compound; symmetry; functional; E_f [eV atom⁻¹]; expt.
CsBaZn2Sb4; P4mm, #99; r2SCAN+rVV10; -0.54; -
Mn2Se2S; C2/m; DFT-r2SCAN; -0.80; -
LiAlSiO4; I-4, #82; DFT-r2SCAN; -3.00; LiAlSiO4 (β-eucryptite): formation enthalpy = -2060 kJ/mol (single crystal, 298 K)
ScIr3B2; P6/mmm; DFT-PBE; -0.38; -
ellisite (Tl3AsS3); -; r2SCANh; -0.40; -
TaV4P5; P-6m2, #187; DFT-r2SCAN; -0.89; -
Lu3Ni; Pnma, #62; DFT-PBE; -0.26; -
Cl4O3; P-1, #2; DFT-r2SCAN; 0.10; -